With r²SCAN+rVV10, we obtain for tetragonal MgHgIn₂ [No. 123] a formation enthalpy of -0.08 eV per atom.
With r2SCAN meta-GGA, we obtain for MgZn2-type TmTc₂ a formation enthalpy of -0.27 eV per atom.
With r2SCAN meta-GGA, we obtain for orthorhombic lead pyrotantalate [No. 36] a formation enthalpy of -2.49 eV per atom.
With r2SCAN meta-GGA, we obtain for orthorhombic K₂LiSi₄As₅Te₂ [No. 36] a formation enthalpy of -0.42 eV per atom.
Calculations on ZnCo2Se4 [C2/m] with r²SCAN+rVV10 yield a formation enthalpy of -0.34 eV per atom.
With r2SCAN meta-GGA, we obtain for tetragonal MnFe₂GeN [No. 140] a formation enthalpy of -0.17 eV per atom.
Calculations on tetragonal Nb₂VO₆ [No. 136] with r²SCAN+U+rVV10 yield a formation enthalpy of -2.86 eV per atom.
With r2SCAN meta-GGA, we obtain for trigonal Na₄Ca₂O [No. 164] a formation enthalpy of -0.80 eV per atom.
With r2SCAN meta-GGA, we obtain for monoclinic Ag₂Ge₂Sb₂Se₅S [No. 7] a formation enthalpy of -0.21 eV per atom.
Calculations on MgAl2S4 [I-4] with r2SCAN meta-GGA yield a formation enthalpy of -1.39 eV per atom.
With r2SCAN meta-GGA, we obtain for orthorhombic Cs₃Fe₄Co₂As₆ [No. 71] a formation enthalpy of -0.37 eV per atom.
Calculations on monoclinic AlMoO₃ [No. 11] with r²SCAN+U yield a formation enthalpy of -2.57 eV per atom.
With r²SCAN+rVV10, we obtain for TiSn2O4 [P42/mbc] a formation enthalpy of -2.26 eV per atom.
With r2SCAN meta-GGA, we obtain for orthorhombic Be₂SeS [No. 33] a formation enthalpy of -1.07 eV per atom.
With HSE06+D3, we obtain for rhombohedral SnGeTe₂ [No. 160] a formation enthalpy of -0.18 eV per atom.
With r2SCAN meta-GGA, we obtain for tetragonal Zr₂Nb₇Cd₉ [No. 123] a formation enthalpy of 0.01 eV per atom.
With r2SCAN meta-GGA, we obtain for tetragonal SrLa₂O₄ [No. 122] a formation enthalpy of -3.42 eV per atom.
Calculations on triclinic AgCuSb₂Se₄ [No. 2] with r2SCAN meta-GGA yield a formation enthalpy of -0.21 eV per atom.
With r2SCAN meta-GGA, we obtain for cubic Nb₇VC₈ [No. 225] a formation enthalpy of -0.60 eV per atom.
Calculations on tetragonal PdPt₄S₅ [No. 131] with r2SCAN meta-GGA yield a formation enthalpy of -0.53 eV per atom.
Calculations on triclinic Dy₄Mg₂ZrGeO₁₂ [No. 2] with r2SCAN meta-GGA yield a formation enthalpy of -3.40 eV per atom.
Calculations on rhombohedral AsP₃ [No. 146] with HSE06 hybrid DFT yield a formation enthalpy of 0.07 eV per atom.
Calculations on orthorhombic Fe₂CoNi₃ [No. 65] with r2SCAN meta-GGA yield a formation enthalpy of -0.11 eV per atom.
With r2SCAN meta-GGA, we obtain for tetragonal YZr₂N₃ [No. 129] a formation enthalpy of -1.92 eV per atom.